DFT results

| Crystal | Space group | Functional | Density of states within about 0.2 eV of the Fermi level [states/eV per atom] |
|---|---|---|---|
| TiNb2Mo3 | Cmm2 | LDA (VWN) | 1.022 |